At the GGA-PBE level, cubic AlP (at the lattice parameters of GaP) (remark: without LO-TO splitting) shows a highest optical phonon frequency at Γ of 427 cm⁻¹. In the lab, unstrained AlP (sphalerite, F-43m) shows a zone-centre TO phonon of 439 cm⁻¹ (298 K). At the GGA-PBEsol level, NaBiTi2O6 (No. 146) (-0.8% [0001] uniaxial strain) (remark: without LO-TO splitting) shows a highest optical phonon frequency at Γ of 802 cm⁻¹. According to PBE+D3(BJ), ordered Hf0.5Ti0.5S2 (No. 164) (+1.2% [0001] uniaxial strain) (remark: without LO-TO splitting) has a highest optical phonon frequency at Γ of 358 cm⁻¹. At the PET-MAD-S 1.6+D3(BJ) (machine-learned potential) level, NaGaSTe (No. 160) (remark: without LO-TO splitting) shows a highest optical phonon frequency at Γ of 442 cm⁻¹.